First-principles data

With HSEsol, we obtain for the (110) surface of MnCoPtGa in F-43m (4.2 Å film) a net spin moment of 1.5 Bohr magnetons per atom.
Calculations on a free-standing 2D crystal of CrSCl in P3m1 (thickness 1 layer) with LDA yield a net spin moment of 1.0 Bohr magnetons per atom.
Calculations on VSnS4 in Imma with LDA yield a net spin moment of 0.1 Bohr magnetons per atom.
Calculations on La6AlCrO2 in Fm-3m with PBEsol+SOC yield a net spin moment of 0.4 Bohr magnetons per atom.
With LDA (VWN), we obtain for CoPd4Ni4 in I4/mmm a net spin moment of 0.7 Bohr magnetons per atom.
Calculations on the (110) surface of FeRhAl2 in P4/mmm (8.2 Å film) with PBEsol yield a net spin moment of 0.4 Bohr magnetons per atom.
With HSE06, we obtain for MnAu4Ag in P4/mmm (remark: not the ground state) a net spin moment of 0.8 Bohr magnetons per atom.
Calculations on Pu2Ni2Sn in P4/mbm with LDA (remark: not the ground state) yield a net spin moment of 2.0 Bohr magnetons per atom.
With EV93, we obtain for Co2Pt3Cu in P4/mmm a net spin moment of 0.8 Bohr magnetons per atom.
With optB86b-vdW+SOC, we obtain for the (100) surface of UCuSb2 in P4/nmm (8.6 Å film) a net spin moment of 0.4 Bohr magnetons per atom.
With HSEsol, we obtain for RbNiBr3 in P63/mmc (remark: not the ground state) a net spin moment of 0.4 Bohr magnetons per atom.
With r2SCAN, we obtain for the Fe3Co2Ni2 (11-20) surface in R3m (4.9 Å thick) a net spin moment of 2.1 Bohr magnetons per atom.
With PBEsol, we obtain for the (11-20) surface of CsCeS2 in R-3m (4.2 Å film) a net spin moment of 0.2 Bohr magnetons per atom.
With PBEsol, we obtain for a (010) film of Ir2Pt (about 12 Å thick, with Co for the outermost Ir) a net spin moment of 0.3 Bohr magnetons per atom.
With TASK, we obtain for the (0001) surface of FePt3 in P63/mmc (8.9 Å film) a net spin moment of 1.2 Bohr magnetons per atom.
Calculations on the Ru2Co (0001) surface in P-3m1 (18.9 Å thick) with r2SCAN yield a net spin moment of 0.9 Bohr magnetons per atom.